Computed values

compound & symmetry & system & functional & remark & result \\
\hline
NiSi(010) (clean surface, Pnma indexing, b = shortest axis) & - & surface Ni atom (bonded to H and 5 Si, and to Si of the adsorbate; 0.1 Å above the adsorbate-free surface's top heavy atom) beside intact adsorbed SiH2(NHtBu)2, adsorbed at an areal density of 0.44/nm² & RPBE ΔSCF on r2SCAN+rVV10 geometries & its lab check passed, but had no case like this; the thin slab distorts; the surface is metastable, as it has a lower form; its calibration, in a metal, may not carry over & BE(Ni 2p3/2) relative to the Fermi edge with single-line experimental calibration 853.43 eV \\
monoclinic ZrO$_2$ & #14 & La–Nb defect pair (La$_{Zr}$–Nb$_{Zr}$), charge +1, spin 1/2, about C1 symmetry, nucleus: Zr with 7 O at 2.03 to 2.51 Å, 2.51 Å from the atom with the most spin & r2SCAN on HSE06 geometries & a lower, rearranged state exists; the isotropic part is numerically unsure by about 3 MHz; the isotropic part lacks core polarization; in a test radical the isotropic part was over 25% off the all-electron value & isotropic component of the ⁹¹Zr hyperfine tensor 11.1 MHz \\